HSE06 hybrid DFT gives rhombohedral Mg$_2$SiGeO$_6$ (space group R3, no. 146) a calculated energy gap of 6.23 eV. PET-OMat-S (machine-learned potential) predicts that In3Al5N8 (space group Cm) has a formation energy of -0.82 eV/atom.